Simulation summary

When Pb1 Sn1 in R-3m, no. 166 (initially CuPt-type) is calculated with r2SCAN+rVV10, the density of states N(E) averaged over approximately E_F ± 0.2 eV is 0.496 states/eV per atom and the relative total energy (P4/mmm phase taken as zero) is -40.37 meV/atom.
We ran DFT (r2SCAN) on C4 Nb1 Ti3 in P-43m, no. 215 (+2% axial strain in the [110] direction) and found that its density of states N(E) averaged over approximately E_F ± 0.2 eV is 0.389 states/eV per atom.